Calculated properties

Ga2InN3 (Cm), +2% equibiaxial strain in (100) by HSE06@PBE → theoretical bandgap energy 1.41 eV
PbS (Cmcm) by HSE06@PBE → theoretical bandgap energy 1.58 eV; vs measured: PbS (NaCl type, Fm-3m): band gap 0.42 eV
cubic LaAlO3 (Pm-3m), +1.6% biaxial strain in the (001) plane, other dimensions held by PBEsol+D3(BJ) → theoretical bandgap energy 3.22 eV; vs measured: unstrained LaAlO3 (perovskite): band gap 5.6 eV (d-state bandgap)
HgLiAs3O6 (R3) by HSE06@PBE → theoretical bandgap energy 3.39 eV
Sn3HfS8 (R-3m) by PBEsol → theoretical bandgap energy 0.62 eV
GaInBi2O6 (P-6m2), lattice parameters set to Y2InGaO6 values by HSE06@PBE → theoretical bandgap energy 2.24 eV
CuAlSiSe4 (I-4), +3% biaxial strain in the (001) plane by LDA → theoretical bandgap energy 1.75 eV
ScGe2SbTe5 (P3m1) by HSE06 → theoretical bandgap energy 0.66 eV
SnZrS2Se2 (Cm) by r2SCAN+D3(BJ) (remark: doubtful: the gap is so narrow that the bands may be crossed or inverted) → theoretical bandgap energy 0.07 eV
GeSiO4 (C2221), +1% equibiaxial strain in (010) by HSE06+D3(BJ) → theoretical bandgap energy 6.30 eV
Ga3InSe3S (P3m1), uniaxially strained by +1.5% along [0001] by GW (G0W0@PBE) → theoretical bandgap energy 1.79 eV
zinc blende SiGe (F-43m) by HSE06 → theoretical bandgap energy 1.13 eV; vs measured: Si0.5Ge0.5 (alloy, amorphous): optical gap 1.43 eV (film, hydrogenated a-Si,Ge:H, about 50 at.% Ge, magnetron sputtered, Tauc plot)